* AlAgSTe in No. 9: BEEF-vdW CBM effective mass 0.16 m_0
* Hg4Zn2Se5Te in No. 156, +3% (10-10) biaxial strain: PET-MAD-S 1.6 (machine-learned potential) (remark: without LO-TO splitting) maximum zone-center phonon frequency (no LO-TO splitting) 208 cm-1
* BiSb3SeTe5 in No. 8: evGW0@r2SCAN calculated electronic band gap 0.34 eV
* ZnRu2Sc3 in No. 123: r²SCAN formation energy from the elements -0.59 eV atom⁻¹